Crystal & Case & Method & Remark & Result \\
\hline
bond scission in Ti(CH3)Cl3* giving TiCl3* and CH3* on C49-TiSi2(021) terminated by Si atoms (lattice constants a < c < b) & - & harmonic transition-state theory on r²SCAN+rVV10//rev-vdW-DF2 & the same calculation in rev-vdW-DF2 missed its lab check on barriers; an adsorbed state has a lower form, perhaps behind a barrier; DFT didn't follow the whole path & log10(k_f/s⁻¹) at 200 °C 7.3; log10(k_f/s⁻¹) at 300 °C 8.1; log10(k_f/s⁻¹) at 400 °C 8.6 \\
amorphous In-Ga-Zn oxide (In:Ga:Zn = 1:3:6) & O atom (bonded to 1 Ga and 3 Zn; 3.63 Å from the defect) at an O vacancy (charge 0; the missing O was bonded to 4 Zn; nearest metals Zn at 1.6 Å, Zn at 1.8 Å, Zn at 1.9 Å, Zn at 2.6 Å and Ga at 3.5 Å) & LAK on r²SCAN geometries & such values missed their lab check; a learned potential made the glass & nuclear quadrupole coupling constant C_Q of ¹⁷O 1.39 MHz \\